Computed values

- alpha-V2O5 (Pmmn), interstitial V: r2SCAN+rVV10 with HSE06 band edges (remark: further charges may be stable) unpaired electron number in the q = +5 state 0.00, unpaired electron number in the q = +3 state 2, unpaired electron number in the q = +2 state 3
- BaMoO₃(SeO₃) (No. 14), O self-interstitial: r2SCAN with HSE06 band edges unpaired electron number in the q = +2 state 0.00, unpaired electron number in the q = +1 state 1, unpaired electron number in the q = 0 state 0.00, unpaired electron number in the q = -2 state 0.00
- HgZnSe₂ (No. 33), Se self-interstitial: r2SCAN+rVV10 with HSE06 band edges unpaired electron number in the q = +2 state 0.00, unpaired electron number in the q = +1 state 1, unpaired electron number in the q = 0 state 0.00
- 3C-SiC (F-43m), interstitial B: r2SCAN with HSE06 band edges (remark: further charges may be stable) unpaired electron number in the q = +3 state 0.00, unpaired electron number in the q = +2 state 1, unpaired electron number in the q = +1 state 0.00
- Cu₄Zr₇S₁₆ (No. 160), P on the S site, site 9b, x/a = 0.17, y/b = 0.83, z/c = 0.26: r2SCAN with HSE06 band edges unpaired electron number in the q = +1 state 0.00, unpaired electron number in the q = 0 state 1, unpaired electron number in the q = -1 state 0.00
- C6H3N2SBr (P-1), N vacancy, site 2i at 0.31 0.73 0.94: r2SCAN+rVV10 with HSE06 band edges unpaired electron number in the q = +1 state 0.00, unpaired electron number in the q = 0 state 1, unpaired electron number in the q = -1 state 0.00
- Ca₆Bi₂AsP (No. 14), C on the Bi site: r2SCAN+rVV10 with HSE06 band edges unpaired electron number in the q = +3 state 2, unpaired electron number in the q = +2 state 1, unpaired electron number in the q = +1 state 0.00, unpaired electron number in the q = 0 state 1, unpaired electron number in the q = -1 state 0.00
- Hg2ZnS3 (Cmc21), Eu on Hg's site: r2SCAN with HSE06 band edges unpaired electron number in the q = +1 state 6, unpaired electron number in the q = 0 state 7